Computed values

r²SCAN run on FeNiB₂ (010) surface (Pmn2₁, orthorhombic), 15.3 Å film finished: electronic density of states near the Fermi level (within about 0.2 eV) = 0.488 states/eV per atom
PBE0 run on Sc3In2N5 (R-3m), Al substituting for In, 1 in 6 finished: theoretical largest Eg near the Fermi energy = 3.038 eV, theoretical E_LUMO − E_HOMO = 3.038 eV
HSE06 run on SnSi2Ge3 (I-4m2), (100) surface, 8.1 Å film, hydrogen-capped finished: theoretical energy band gap = 1.53 eV
PBE run on NbWSi₄ (C2/m, monoclinic), gallium on the silicon site (next to 2 Nb, 5 Si and 3 W), 4.17% Ga finished: a-axis lattice constant = 8.707 Å, b-axis length = 3.256 Å, lattice parameter c = 6.523 Å, mean dopant-site bond length (CN = 10) = 2.690 Å, change in cell volume per atom = 0.587 %
PET-OMAD-S (machine-learned potential) run on ZnSnI₅Br, 2D sheet (remark: doubtful: the cell and its end members may not have kept one structure) finished: mixing energy relative to isostructural ZnSnBr₆ and ZnSnI₆ sheets = 2.326 meV/atom
r²SCAN run on TaNbN (P31m, trigonal), antimony on the tantalum site, 11.1% Sb finished: a-axis lattice constant = 5.344 Å, lattice parameter c = 4.970 Å, mean dopant-site bond length (CN = 3) = 2.476 Å, change in cell volume per atom = 1.625 %
optB88-vdW run on Na2HPO4 (P21), Cl substituting for O (site 4 of 4), 1 in 16 finished: M_tot per cell = 0.999 Bohr magnetons, largest atomic spin magnetic moment = 0.256 Bohr magnetons
r²SCAN+D3(BJ) run on Ga₄TeSe₃ (Cm, monoclinic), 2D sheet, 1 layer (remark: doubtful) finished: EA = 3.79 eV